SiO2 (space group C222) was studied in r2SCAN, where its mean Bader charge on silicon atoms equals 3.37 e and its mean Bader charge on oxygen atoms equals -1.68 e. Ti4CuZn5 (space group P4/mmm) was studied in r2SCAN, where its Ti 3d PDOS per atom integrated over occupied states equals 3.2, its Ti 3d-band center vs. EF (occupied states) equals -1.46 eV, its Cu 3d PDOS per atom integrated over occupied states equals 9.8, its Cu 3d-band center vs. EF (occupied states) equals -3.16 eV, its Zn 3d PDOS per atom integrated over occupied states equals 9.9 and its Zn 3d-band center vs. EF (occupied states) equals -7.28 eV. Within r2SCAN, Sc4CoIr2 (space group R-3m) is found to have a mean Bader charge on scandium atoms of 1.50 e, a mean Bader charge on cobalt atoms of -0.80 e and a mean Bader charge on iridium atoms of -2.60 e. Y4CTe (space group C2/c) was studied in r2SCAN, where its mean Bader charge on yttrium atoms equals 1.06 e, its mean Bader charge on carbon atoms equals -2.43 e and its mean Bader charge on tellurium atoms equals -1.79 e. Within r2SCAN, Ag4ZnIn (space group C2/m) is found to have a mean Bader charge on silver atoms of -0.14 e, a mean Bader charge on zinc atoms of 0.20 e and a mean Bader charge on indium atoms of 0.37 e. Cu2InIrO6 (space group C2/c) was studied in r2SCAN+U, where its mean atomic volume equals 11.8 Å³ per atom. Y2Ir4CuGa3 (space group P-4m2) was studied in r2SCAN, where its DOS at the Fermi level equals 0.41 per eV per atom. ScNiCuAl (space group F-43m) was studied in r2SCAN, where its Sc 3d PDOS per atom integrated over occupied states equals 2.0, its Sc 3d-band center vs. EF (occupied states) equals -2.39 eV, its Ni 3d PDOS per atom integrated over occupied states equals 8.9, its Ni 3d-band center vs. EF (occupied states) equals -1.93 eV, its Cu 3d PDOS per atom integrated over occupied states equals 9.7 and its Cu 3d-band center vs. EF (occupied states) equals -3.62 eV.